Au2GeSb (Pmmn) | DFT-r2SCAN | ε′(633 nm): -20 | Im(ε) at 633 nm: 21
Ag4F3 (Amm2) | DFT-r2SCAN | ε′(633 nm): 1.7 | Im(ε) at 633 nm: 3.7
SrZnGa3 (I-4m2) | DFT-r2SCAN | ε′(633 nm): 10 | Im(ε) at 633 nm: 28
PrNi2B2C (I4/mmm) | DFT-r2SCAN | ε′(633 nm): 6.2 | Im(ε) at 633 nm: 18